DFT results

Crystal & Symmetry & Theory & Remark & Conduction-band effective mass [m_e] \\
\hline
Cu2MgZnP4O14 & C2 & BEEF-vdW & doubtful: the gap is so narrow that the bands may be inverted & 1.67 \\
Sn₂Mg₂Li₄SeS₇ & P1 & GGA-PBEsol & - & 0.39 \\
AcLi₂BS₄ & I4̄2m & r²SCAN & - & 0.44 \\
AlRbPH & P6₃mc & r²SCAN & - & 0.43 \\